{"compound": "triclinic In₇GaPAs₇", "space_group": "P1", "system": "neutral indium vacancy (site 3 of 7), 32-site supercell", "method": "r2SCAN", "largest spin moment on one atom [μB]": 0.273}
{"compound": "trigonal Mn₂CoO₆", "space_group": "P3̄1m", "system": "free-standing 2D crystal, 2-layer", "method": "HSE03", "remark": "doubtful", "largest spin moment on one atom [μB]": 2.997}
{"compound": "tetragonal SrMoO₄", "system": "oxygen-site hydrogen, 12.5% H doping", "method": "r2SCAN+D3(BJ)-ATM", "remark": "doubtful: differences from other cells or methods may come from unequal k-meshes, smearings or other settings", "largest spin moment on one atom [μB]": 0.455}
{"compound": "tetragonal Ba₂Ca₂PBiO", "space_group": "I4mm", "system": "neutral calcium self-interstitial, 35-site supercell", "method": "AM05", "largest spin moment on one atom [μB]": 0.000}
{"compound": "Cs4Au3Ag", "space_group": "Pmm2", "system": "neutral Cs vacancy (next to 7 Au), 32-atom cell", "method": "r2SCANh", "largest spin moment on one atom [μB]": 0.069}
{"compound": "Gd3CuO6", "space_group": "P-1", "system": "(110) surface, 5.9 Å film", "method": "PBEsol", "largest spin moment on one atom [μB]": 6.825}
{"compound": "monoclinic Na₂CrF₄", "space_group": "P2₁/c", "system": "(010) facet, 14.0 Å thick layer", "method": "HSE06", "largest spin moment on one atom [μB]": 3.307}
{"compound": "monoclinic Mn₂Cl₂BrI", "space_group": "Cm", "method": "SOGGA", "largest spin moment on one atom [μB]": 4.415}
{"compound": "HfVF6", "space_group": "Fm-3m", "method": "PBEsol", "largest spin moment on one atom [μB]": 2.155}
{"compound": "SrFeRuO6", "space_group": "P312", "method": "HSE06", "remark": "doubtful", "largest spin moment on one atom [μB]": 2.612}
{"compound": "tetragonal CrPt₆Ni", "space_group": "P4/mmm", "system": "neutral platinum vacancy (next to 4 Ni and 8 Pt), 32-site supercell", "method": "r2SCAN", "largest spin moment on one atom [μB]": 3.172}
{"compound": "trigonal PbMn₂O₆", "space_group": "P3̄1m", "method": "HSE06", "remark": "not the ground state", "largest spin moment on one atom [μB]": 2.880}
{"compound": "tetragonal Mn₂AgAuCu₂Al₂", "space_group": "P4̄m2", "method": "PBEsol", "largest spin moment on one atom [μB]": 3.525, "magnetocrystalline anisotropy (positive for an easy axis) [meV/atom]": 0.011, "magnetocrystalline anisotropy per volume (positive for an easy axis) [MJ/m³]": 0.120, "orbital moment of the most magnetic element [μB]": 0.004, "energy of mixing from MnAuCuAl and MnAgCuAl in the F-43m structure [meV/atom]": 1.701}
{"compound": "triclinic Ba₂LaRuO₆", "space_group": "P1̄", "system": "barium-site rubidium, 1 out of 6", "method": "r2SCAN", "remark": "not the ground state; doubtful: differences from other cells or methods may come from unequal k-meshes, smearings or other settings", "largest spin moment on one atom [μB]": 1.645}
{"compound": "FeBiSbF8", "space_group": "Cm", "method": "BEEF-vdW", "largest spin moment on one atom [μB]": 3.671}
{"compound": "tetragonal EuOBr", "space_group": "P4/nmm", "method": "HSE06", "largest spin moment on one atom [μB]": 5.960}